Calculated properties

| Compound | Symmetry | Case | Functional | Remark | Result |
|---|---|---|---|---|---|
| Cd2TiTe4 | I-4 | (112) surface | r²SCAN+rVV10 | - | surface energy 0.44 J/m² |
| RaYZn7Sc15O32 | R3m, rhombohedral | - | r²SCANh | - | magnetic moment 0.00 μB per atom |
| SnSi2O5 | P21/c | - | DFT-r2SCAN | - | calculated least direct gap 3.53 eV; calculated band gap with spin-orbit coupling 3.45 eV |
| Zn6Ga2O9 | P-31m, trigonal | - | DFT-r2SCAN | - | volume 10.0 Å³ per atom |
| copper metasilicate (CuSiO3) | P4/mbm, tetragonal | (1 0 0) surface | r²SCAN+U+rVV10 | perhaps lowered by a distortion | surface energy 0.22 J/m² |
| PbScIn5Hf(BO3)8 | R3, rhombohedral | (0001) surface | DFT-r2SCAN | - | surface energy 0.39 J/m² |
| Li2Cd2S3 | R-3m, rhombohedral | - | r²SCAN+rVV10 | - | bulk modulus 67 GPa |
| MgZn3(NH2)4F4 | P1, triclinic | - | DFT-HSE06 | - | magnetic moment 0.00 μB per atom |